DFT results

DFT-HSE06 gives the vacancy-Sc pair (V_Mg–Sc_Mg) in rock-salt MgO (charge 0, spin 1/2, about Cs symmetry, nucleus: Mg with 6 O at 2.01 to 2.22 Å, 2.22 Å from the atom with the most spin) (remark: HSE06, which gave the structure, may spread the hole too far; the isotropic part lacks core polarization) an isotropic HFCC of magnesium-25 of 5.55 MHz and a ²⁵Mg axial hyperfine parameter b (A∥ = a + 2b) of -0.83 MHz.